First-principles data

C11H13NO3S (P-1) by r²SCAN+rVV10 -> quadrupole coupling size (S) 9.75 MHz, highest NQR line (S) 4.89 MHz
intermetallic Pd₃Ag₃Au₂ (Immm, #71) by DFT-r2SCAN -> resistivity times mean free path along worst axis 18.1 ×10⁻¹⁶ Ω m²